First-principles data

With RPBE on r2SCAN+rVV10 geometries, we obtain for a zero-bias MIM junction of FE HfO2(001) (Pca2_1) with Mo(110) on both sides (8 cation planes thick, bcc Mo strained to fit the film, abrupt single-domain model, polarization counted from cubic fluorite, with 1 O removed for each outermost cation at its top interface, polarized away from the top interface) (remark: not checked against measurements; an energy is sensitive to the k-mesh; includes any change in the interface's reconstruction) an uncorrected oxygen removal energy at the stoichiometric interface with respect to O2 at 0 K of 3.70 eV per O removed.
Calculations on a ferroelectric o-phase (Pca21) Hf0.5Zr0.5O2 (001) layer between two grounded N-terminated TiN (111) contacts (8 cation planes thick, ordered alloy, rock-salt TiN strained to fit the film, abrupt single-domain model, polarization counted from cubic fluorite, with 1 O removed for each outermost cation at its top interface, polarized toward the top interface) with PBEsol on r2SCAN+rVV10 geometries (remark: not checked against measurements; an electrode reconstructed; an electrode reconstructed in the reference capacitor; includes any change in the interface's reconstruction) yield an uncorrected oxygen removal energy at the stoichiometric interface with respect to O2 at 0 K of 2.45 eV per O removed.
With r2SCAN+rVV10, we obtain for a Pca2_1 Hf0.5Zr0.5O2(111) ferroelectric capacitor with Ir(111) electrodes under short-circuit boundary conditions (6 cation planes thick, ordered alloy, fcc Ir strained to fit the film, abrupt single-domain model, polarization counted from cubic fluorite, with 1/2 O removed for each outermost cation at its top interface, polarized toward the top interface) (remark: not checked against measurements; includes any change in the interface's reconstruction) an uncorrected oxygen removal energy at the stoichiometric interface with respect to O2 at 0 K of 3.21 eV per O removed.
Calculations on a Pca2_1 Hf0.5Zr0.5O2(111) ferroelectric capacitor with Pt(111) electrodes under short-circuit boundary conditions (6 cation planes thick, ordered alloy, fcc Pt strained to fit the film, abrupt single-domain model, polarization counted from cubic fluorite, with 1/2 O removed for each outermost cation at its top interface, polarized away from the top interface) with RPBE on r2SCAN+rVV10 geometries (remark: not checked against measurements; an electrode reconstructed in the reference capacitor; includes any change in the interface's reconstruction) yield an uncorrected oxygen removal energy at the stoichiometric interface with respect to O2 at 0 K of 2.21 eV per O removed.
With r2SCAN+rVV10, we obtain for a ferroelectric o-phase (Pca21) Hf0.5Zr0.5O2 (001) layer between two grounded Ta-terminated TaN (111) contacts (8-cation-plane film, ordered alloy, TaN (rock salt) strained in-plane to the film, abrupt interfaces, single domain, P referenced to cubic fluorite, top interface short of 1/2 O per outermost cation, P pointing away from the top interface) (remark: not checked against measurements; an electrode reconstructed; an electrode reconstructed in the reference capacitor; includes any change in the interface's reconstruction) an uncorrected oxygen removal energy at the stoichiometric interface with respect to O2 at 0 K of 5.27 eV per O removed.
Calculations on a shorted capacitor of polar (Pca21) ZrO2 (001) between Ti-ended TiN(111) electrodes (8 cation planes thick, rock-salt TiN strained to fit the film, abrupt single-domain model, polarization counted from cubic fluorite, with 1/2 O removed for each outermost cation at its top interface, polarized toward the top interface) with PBEsol with a finer k-mesh on r2SCAN+rVV10 geometries (remark: not checked against measurements; includes any change in the interface's reconstruction) yield an uncorrected oxygen removal energy at the stoichiometric interface with respect to O2 at 0 K of 5.11 eV per O removed.
Calculations on a Pca2_1 Hf0.5Zr0.5O2(111) ferroelectric capacitor with Rh(111) electrodes under short-circuit boundary conditions (6 cation planes thick, ordered alloy, fcc Rh strained to fit the film, abrupt single-domain model, polarization counted from cubic fluorite, with 1/2 O removed for each outermost cation at its top interface, polarized toward the top interface) with PBEsol with a finer k-mesh on r2SCAN+rVV10 geometries (remark: not checked against measurements; includes any change in the interface's reconstruction) yield an uncorrected oxygen removal energy at the stoichiometric interface with respect to O2 at 0 K of 3.05 eV per O removed.